First-principles data

At the DD-PBE0 on HSE06 geometries level, a vacancy of O next to interstitial H in hexagonal La2O3 (P-3m1) (charge -2, spin 3/2, on the O site with 4 La at a mean 2.39 Å, about C3v symmetry, nucleus: La with 7 O at 2.35 to 2.86 Å and 1 H at 2.44 Å, 6.07 Å from the atom with the most spin) (remark: hardly checked against measurements for such a metal; the ground state is unsure; the orbital term is left out, and may be large; the isotropic part lacks core polarization) shows an isotropic ¹³⁹La hyperfine coupling a of 13.6 MHz and an axial ¹³⁹La hyperfine coupling b (A∥ = a + 2b) of 2.02 MHz.